Within r2SCAN, Sr2Zn4Ga3Si (P-4m2, #115) is found to have a lightness in the CIE L*a*b* color space of 77, a colour parameter a* of -4, a CIE 1976 b* coordinate of -1 and a metric chroma C*ab of 4.
Within r2SCAN, MgRh2Ga3 (Cmmm, #65) is found to have a lightness in the CIE L*a*b* color space of 74, a colour parameter a* of 6, a CIE 1976 b* coordinate of 22 and a metric chroma C*ab of 22.